{"formula": "Al/Rh-terminated RhAl(110) with adsorbed AlCl₂I", "xc": "rev-vdW-DF2", "remark": "a pose with a barely broken bond is lower; some starts fell apart, so it may be short-lived", "d_min(Al–Rh), adsorbate Al to surface Rh [Å]": 2.40, "shortest Al-Al bond length at the adsorbate/surface interface [Å]": 2.98, "d_min(Cl–Al), adsorbate Cl to surface Al [Å]": 2.52, "d_min(Cl–Rh), adsorbate Cl to surface Rh [Å]": 2.73, "d_min(I–Rh), adsorbate I to surface Rh [Å]": 2.77, "longest aluminum-chlorine bond length in the adsorbate [Å]": 2.48}
{"formula": "AlH₂(Me-amd) adsorbed on the Rh(111) surface", "case": "Me-amd: N,N'-dimethylacetamidinate", "xc": "rev-vdW-DF2", "remark": "a bond is so stretched that an adsorbate may be little more than its pieces; some starts fell apart, so it may be short-lived", "d_min(Al–Rh), adsorbate Al to surface Rh [Å]": 2.43, "d_min(H–Rh), adsorbate H to surface Rh [Å]": 1.61, "longest aluminum-nitrogen bond length in the adsorbate [Å]": 1.93, "longest carbon-nitrogen bond length in the adsorbate [Å]": 1.44, "intramolecular Al–C bond length of the adsorbed species [Å]": 2.35, "intra-adsorbate C–C bond length [Å]": 1.49}